Calculated properties

1. Rb2Zn3S4 (Ibam): r2SCAN+rVV10 energy of formation -1.2 eV/atom
2. Na₄Mg₄CoBi₃ (C2/m): DFT (r2SCAN) energy of formation -0.2 eV/atom
3. PdGeO₃ (Pnma): DFT (r2SCAN) energy of formation -1.1 eV/atom
4. RbAgGaAlS₄ (C2/c): r2SCANh energy of formation -1.1 eV/atom
5. NaBa₃SiS₃ (I-43m): DFT (r2SCAN) energy of formation -1.8 eV/atom
6. Mg₇Be₁₅In₂Te₂₄ (P1): HSEsol energy of formation -0.6 eV/atom
7. KPt (Pm-3m): DFT (r2SCAN) energy of formation 0.6 eV/atom
8. Ag₂CdSiSe₂S₂ (C2): DFT (r2SCAN) energy of formation -0.5 eV/atom
9. WMo2B2 (P4/mbm): DFT (r2SCAN) energy of formation -0.4 eV/atom
10. Ba₄Al₆O₁₃ (R32): DFT (r2SCAN) energy of formation -3.3 eV/atom
11. Sc2Ga4O9 (P-3c1): DFT (r2SCAN) energy of formation -2.6 eV/atom
12. Ge9N10 (P63/m): DFT (r2SCAN) energy of formation 0.0 eV/atom
13. Mo₃Te₃S (R-3): rev-vdW-DF2 energy of formation -0.3 eV/atom
14. Cu₁₆Mg₇PdSi₈Se₂₄S₈ (Cm): r2SCANh energy of formation -0.7 eV/atom
15. Co₄NiPt₄ (C2/m): DFT (r2SCAN) energy of formation -0.1 eV/atom
16. calcite calcium carbonate (R-3c): DFT (r2SCAN) energy of formation -2.4 eV/atom; vs lab value: formation enthalpy = -1206.9 kJ/mol (calcite)
17. Ac₂MgO₄ (I4/mmm): DFT (r2SCAN) energy of formation -3.4 eV/atom
18. langasite-type strontium gallium germanate: DFT (r2SCAN) energy of formation -2.3 eV/atom
19. beta-bismuth tetratitanate: DFT (r2SCAN) energy of formation -2.8 eV/atom
20. Ba₃Cu₂O (P-6m2): r2SCAN+rVV10 energy of formation -0.8 eV/atom
21. silver vanadium phosphorus oxide (C2/m): hybrid DFT (HSE06) energy of formation -1.7 eV/atom
22. CsTaN₂ (I-42d): hybrid DFT (HSE06) energy of formation -1.0 eV/atom
23. ZnAlPS (Pmn2₁): DFT (r2SCAN) energy of formation -0.9 eV/atom
24. Mg₂VB₅ (R-3m): DFT (r2SCAN) energy of formation -0.4 eV/atom
25. MgCrZr₂N₄ (I-4m2): DFT (r2SCAN) energy of formation -1.5 eV/atom
26. Cu4Se5S (Pmmn): DFT (r2SCAN) energy of formation -0.1 eV/atom
27. Zn₃BeAlAsS₄ (P1): DFT (r2SCAN) energy of formation -0.9 eV/atom
28. Ir2Si3S3 (R-3): DFT (r2SCAN) energy of formation -0.7 eV/atom
29. bismuth dioxide (Pnna): hybrid DFT (HSE06) energy of formation -0.9 eV/atom
30. lithium dimolybdate (Cmc2₁): r2SCAN+rVV10 energy of formation -2.1 eV/atom
31. BaZr₁₂C₉O₆ (P4/mmm): DFT (r2SCAN) energy of formation -1.8 eV/atom
32. LiLa₅Si₄ON₁₀ (P1): DFT (r2SCAN) energy of formation -1.7 eV/atom